First-principles data

MACE-MPA-0 (machine-learned potential) run on LiIn2Sn [#225] finished: volume = 25.6 Å³/atom
GFN1-xTB (tight binding) run on TiSSe [#187], ordered P-6m2 structure with 0% unlike-atom pairs (remark: doubtful: it relaxed to a cell whose proportions differ from the given one's by over 8%) finished: density of states within about 0.4 eV of the Fermi level = 0.870 states/eV per atom
PBEsol run on Y4ZnN4O [P-43m] finished: mean electron mass = 0.40 m_e
r2SCAN run on GeSb2STe3, sheet, uniaxial strain of +3% in the sheet plane, transverse to the shortest primitive vector, no Poisson relaxation (remark: doubtful) finished: ionization energy = 5.22 eV
SevenNet-l3i5 (machine-learned potential) run on MoRe3S4Te4 [R3m], -3% biaxial strain in the (0001) plane finished: volume = 21.8 Å³/atom
SevenNet-0 (machine-learned potential) run on Ba3HfO5 [#140] finished: elastic constant C44 = 26.13 GPa
PET-OMat-S (machine-learned potential) run on Sn3SiC4 [#215], (001) biaxial strain, ε = -0.5% finished: volume = 14.6 Å³/atom
HSE06@PBE run on Y2Ge2O5 [P-3m1] finished: calculated band gap = 1.55 eV
LDA run on 1T-tungsten(IV) sulfide finished: density of states within about 0.2 eV of the Fermi level = 0.374 states/eV per atom, mean Fermi velocity = 4.439 10⁵ m/s
PBE+D3 run on cubic perovskite caesium germanium iodide finished: energy of formation = -1.16 eV/atom
PBE+D3(BJ) run on W2MoReS8 [#156], (0001) biaxial strain, ε = -0.8% finished: lattice constant a = 3.123 Å, lattice constant c = 24.16 Å, density = 7.376 g/cm³, mean distance to the nearest neighbour = 2.400 Å, shortest distance from Mo to its first shell of neighbours = 2.394 Å, longest distance from Mo to its first shell of neighbours = 2.396 Å
GW (G0W0@PBE) run on tetragonal lead titanium oxide, (110) biaxial strain, ε = +1% finished: calculated smallest direct gap = 4.016 eV